[r2SCAN meta-GGA] InNbTe4 [Imma], on the lattice of BiNbTe4: mean NN distance = 2.850 Å, ⟨d⟩ from the In site to its 6 NNs = 3.031 Å
[r2SCAN meta-GGA] tetragonal BaSr2Pb3O9 [P4/mmm], on the lattice of BaSr2Ti3O9 (remark: doubtful): calculated Eg = 0.43 eV
[GGA-PBE] monoclinic Zn7Cu3 [C2]: mass density = 7.869 g/cm³, mean NN distance = 2.616 Å, lattice parameter a = 8.913 Å, cell length b = 4.742 Å, lattice parameter c = 6.914 Å, β (conventional cell) = 110.6 °
[r2SCAN meta-GGA] BaCaTi2O6 [P4/mmm]: atomic volume = 12.1 A^3/atom
[vdW-DF-C09] monoclinic FeCr2S2Se2 [C2/m], +1.6% biaxial strain in the (001) plane: net magnetization = 0.29 μB/atom
[PET-MAD-S 1.6 (machine-learned potential)] rhombohedral W3Mo [R-3m], +3.6% biaxial strain in the (11-20) plane, other dimensions held: E_strain = 62.95 meV/atom, mean in-plane normal stress in the tension-positive convention = 16.55 GPa
[GGA-PBE] rhombohedral GeSi3 [R3m]: atomic volume = 21.3 A^3/atom
[GGA-PBEsol] trigonal WSiC2 [P3m1], -0.5% biaxial strain in the (0001) plane (remark: doubtful: the average over energy may be far from the value at the Fermi level itself, and can even change the other way): density of electronic states g(E) within roughly 0.2 eV on either side of the Fermi level = 0.321 states/eV per atom
[DFT-LDA] rhombohedral Mn2ZrSnO6 [R3]: electron band mass = 0.40 m0
[r2SCAN meta-GGA] orthorhombic NbTaV2Si4 [Pmm2]: density of electronic states g(E) within roughly 0.2 eV on either side of the Fermi level = 0.371 states/eV per atom
[HSE06@PBE] trigonal Zn3S2Se [P3m1], +3% biaxial strain in the (0001) plane: calculated Eg = 2.42 eV
[GGA-PBEsol] hexagonal KLi2CuS2 [P-6m2]: E_f = -0.49 eV/atom
[GGA-PBE] hexagonal Ba2Hf2Se3Te3 [P-6m2], at 3 GPa: relative change in volume ΔV/V0 = -7.581 %
[GGA-PBEsol] monoclinic ZrTiN2O [Cm]: electron band mass = 1.16 m0
[DFT-LDA] InGaAlP3 [P3m1]: polycrystalline transverse sound velocity = 3.356 km/s, θD from elastic constants = 400.0 K
[LDA (VWN)] tetragonal CrTiN2 [P4/mmm]: net magnetization = 0.60 μB/atom
[SCAN] aluminum monosulfide (AlS), 2D sheet: electron affinity (EA) = 3.91 eV
[vdW-DF] trigonal Zr2CrCN2 [P-3m1]: net magnetization = 0.39 μB/atom
[GGA-PBE] orthorhombic BaPbZr2O6 [Pmm2], -1.5% biaxial strain in the (010) plane: longest Ba–X distance (X = first-shell neighbor) = 3.146 Å, perpendicular strain ε⊥ along the (010) normal = 0.972 %
[rev-vdW-DF2] L12 lanthanum tristannide [Pm-3m] (remark: without LO-TO splitting): ω_max(Γ) = 133 cm⁻¹
[PET-MAD-S 1.6 (machine-learned potential)] InAl7N8 [P4/mmm], +1% biaxial strain in the (001) plane: E_strain = 2.272 meV/atom, mean in-plane normal stress in the tension-positive convention = 4.003 GPa
[SCAN] B2 CoTi: atomic volume = 13.3 A^3/atom
[r2SCAN meta-GGA] SnWO5 [Pmn21], -3% biaxial strain in the (010) plane: longest Sn–X distance (X = first-shell neighbor) = 2.000 Å, perpendicular strain ε⊥ along the (010) normal = 1.222 %
[SevenNet-0 (machine-learned potential)] orthorhombic Zr2VRu3Si3 [Amm2], +4.5% uniaxial strain along [001]: atomic volume = 15.4 A^3/atom